DFT results

When orthorhombic U4SbPN4 (Cmmm, no. 65) is calculated with GGA-PBEsol, the mean distance from P to its 22 nearest neighbours is 3.492 Å.